With rev-vdW-DF2, we obtain for an ordered monolayer of the amine C10H6F17N (R-NH2 → RNH2*, R = 1H,1H,2H,2H-perfluorodecyl) on clean Ag(111) single-crystal surface (3.47 molecules per nm², 1 per cell) (remark: this kind of calculation missed its lab check; such tilts were far too large) a tilt of the tails from the surface normal of 33 degrees.
With rev-vdW-DF2 with HSE06 band edges, we obtain for Sb-site S (S_{Sb}) in tetragonal ordered Ga₀.₅Al₀.₅Sb in P-4m2, #115 (an ordered alloy, with the pure elements as reservoirs) (remark: not checked against measurements) a formation energy with Fermi level in mid gap of -0.67 eV and a most stable charge with Fermi level in mid gap of 1 e.
With PBEsol on HSE06 geometries, we obtain for Al-site Sc (Sc_{Al}) in α-alumina (charge +1, spin 1/2, about C1 symmetry, nucleus: Al with 6 O at 1.82 to 1.99 Å, 1.86 Å from the atom with the most spin) (remark: the isotropic part lacks core polarization) an isotropic ²⁷Al hyperfine coupling a of -15.0 MHz and an axial ²⁷Al hyperfine coupling b (A∥ = a + 2b) of 0.36 MHz.
Calculations on the cleavage of adsorbed CH₃ to adsorbed CH₂ plus adsorbed H on Al/Sc-terminated Al₃Sc(111) precovered to 8.6 CH₃ per nm² (1.16 nm² cell) with RPBE//rev-vdW-DF2 (remark: not checked against measurements) yield a reaction energy (each species adsorbed separately) of -0.24 eV.
With RPBE-D3//r2SCAN+rVV10, we obtain for CO on the (2×2) reconstruction of GaAs(100) with mixed As-S dimers on top (coverage 0.78 per nm², intact) (remark: not checked against measurements; a bond of the surface opens) an adsorption energy (negative if bound) of -0.17 eV.
Calculations on O vacancy with added F near the amorphous ZrO₂/amorphous Al₂O₃ interface (5.2 Å into the amorphous Al2O3 from interface 1) with HISS (remark: one site in one model; a metastable level in HSE06; involves a charge at which the stack's own anions bond to each other; the same calculation in HSE06 missed its lab check) yield a transition level above valence band of amorphous ZrO2 (+3/+2) of 1.30 eV.
With LAK on r2SCAN geometries, we obtain for an O atom (bonded to 2 Ga and 2 Zn at 1.87 to 2.37 Å) in amorphous Ga-Zn oxide (Ga:Zn = 2:1) (defect-free, quenched sample 8) (remark: such values missed their lab check; a learned potential made the glass) a quadrupole coupling C_Q of ¹⁷O of 3.74 MHz.
With DFT (r2SCAN), we obtain for an O atom (bonded to 2 In and 2 Zn; 3.16 Å from the defect) at interstitial H (charge -1; as a hydroxyl; nearest metals In at 2.3 Å, In at 2.5 Å, Zn at 2.5 Å, Zn at 2.6 Å and Zn at 2.7 Å) in amorphous multicomponent oxide with In, Ga and Zn cations in a mole ratio of 2:1:3 (remark: such values missed their lab check; a learned potential made the glass; metals trap two of the electrons, and in HSE06 such forms are almost never as stable as charge +1) a quadrupole coupling C_Q of ¹⁷O of -2.58 MHz and a field-gradient asymmetry η of 0.52.
With RPBE on r2SCAN geometries, we obtain for Sn on W's site in amorphous W39Si23N38 (mean over sites) (remark: not checked against measurements; a learned potential made the glass) a substitution energy (against bulk Sn and bulk W) of 1.40 eV.
With TASK, we obtain for O_i at the a-SiO₂/a-InGaZnO₄ interface (model no. 2) (1.1 Å into the amorphous SiO2 from interface 2, bonded to 1 In + 1 O at charge +1, bonded to 3 In at charge -2) (remark: one site in one model; includes a wider rearrangement of the stack; the defect moves or rebonds away from this site; not converged with the cell's size; its depth differs with its charge; the same calculation in HSE06 missed its lab check) an effective correlation energy U (charge 0) of 0.80 eV.
Calculations on Ge diffusion by exchange with a vacancy in cubic IrAl in Pm-3m, #221 (on Ir's site, paired with a vacancy of Ir) with RPBE on r2SCAN geometries (remark: not checked against measurements) yield a solute-vacancy binding energy (positive if they attract) of 0.02 eV.
Calculations on Zn_3 on H-terminated Si(100)-(2×1), one H per dimer atom (unreacted with the surface) with rev-vdW-DF2 (remark: the same calculation in r2SCAN+rVV10 missed its lab check) yield an energy of the heaped or upright form less the flat-lying form of -0.19 eV.